{"formula": "La2Mn2GaGe3", "sg": "I-4m2", "xc": "DFT (r2SCAN)", "maximum magnetic moment on an individual atom [Bohr magnetons]": 3.76, "magnetization [T]": 0.00, "unsigned degree of spin polarisation at EF [%]": 1, "magnetic energy difference ΔE = E_other − EFM (lowest-energy other order) [meV per magnetic atom]": -114}